We ran r²SCAN+rVV10//rev-vdW-DF2 on (CH₃)₃CNH₂ adsorbed on Mo(110) with a precoverage of 10.7 CO nm⁻² (1.12 nm² cell) (remark: the same calculation in rev-vdW-DF2 missed its lab check on clean surfaces; it binds differently on the clean surface) and found that its ΔΔE_ads vs. clean surface (positive = weaker binding) is 1.09 eV. When SiH₃SiHSiH₃ adsorbed on the Ru/Si-terminated (110) facet of RuSi with CsCl-type structure at an Si precoverage of 14.4 per nm² (0.97 nm² cell) is calculated with RPBE//rev-vdW-DF2 (remark: the same calculation in rev-vdW-DF2 missed its lab check on clean surfaces; the surface itself rearranges; a bond is so stretched that an adsorbate may be little more than its pieces; an adsorbed state may be short-lived; the clean surface was searched harder than the layer), the ΔΔE_ads vs. clean surface (positive = weaker binding) is 1.83 eV. We ran RPBE//rev-vdW-DF2 on rhodium acetylacetonate Rh(acac)3 on rhodium (211) precovered with boron at 11.2 atoms/nm² (1.78 nm² cell, acac: acetylacetonate) (remark: the same calculation in rev-vdW-DF2 missed its lab check on clean surfaces; the surface itself rearranges; the clean surface was searched harder than the layer) and found that its ΔΔE_ads vs. clean surface (positive = weaker binding) is 0.67 eV. We ran r²SCAN+rVV10//rev-vdW-DF2 on Me-amd adsorbed on Ru(10-15) precovered with 23.6 B per nm² (1.69 nm² cell, Me-amd: N,N'-dimethylacetamidinate) (remark: the same calculation in rev-vdW-DF2 missed its lab check on clean surfaces; the search may have missed a lower arrangement of the layer; the clean surface's cell may differ in width) and found that its ΔΔE_ads vs. clean surface (positive = weaker binding) is -0.48 eV. When NbF5 adsorbed on Si-terminated NbSi2(10-12) precovered with 7.8 Cl per nm² (1.53 nm² cell) is calculated with optB88-vdW//rev-vdW-DF2 (remark: the same calculation in rev-vdW-DF2 missed its lab check on clean surfaces; the surface itself rearranges; the layer rearranges into a lower form than its reference; a ligand has nearly left the adsorbed molecule; the layer has a lower arrangement that the search missed; it binds differently on the clean surface), the ΔΔE_ads vs. clean surface (positive = weaker binding) is 0.14 eV. We ran RPBE//rev-vdW-DF2 on AlH(CH₃) on Cp-covered NiAl(110) (mixed Al/Ni termination, initially 2.4 Cp ligands per nm²) (1.64 nm² cell) (remark: the same calculation in rev-vdW-DF2 missed its lab check on clean surfaces; the search may have missed a lower arrangement of the layer; the clean surface's cell may differ in width) and found that its ΔΔE_ads vs. clean surface (positive = weaker binding) is 0.25 eV. We ran optB88-vdW//rev-vdW-DF2 on atomic H adsorbed on Ni/Si-terminated NiSi(111) precovered with 1.9 (EtCp) per nm² (1.54 nm² cell) (remark: the same calculation in rev-vdW-DF2 missed its lab check on clean surfaces; the clean surface's cell may differ in width) and found that its ΔΔE_ads vs. clean surface (positive = weaker binding) is 0.00 eV. We ran rev-vdW-DF2 on NO on Ir(111) in the presence of preadsorbed EtCp (1.9 ligands/nm²) (1.61 nm² cell) (remark: this method missed its lab check on clean surfaces; the layer rearranges into a lower form than its reference; the clean surface's cell may differ in width) and found that its ΔΔE_ads vs. clean surface (positive = weaker binding) is -0.09 eV.